Computed values

Zr2Se3 in P-31c, #163; HSE06; calculated band gap 0.00 eV
Na4Tl3InO8 in R-3m; HSE06; calculated band gap 2.10 eV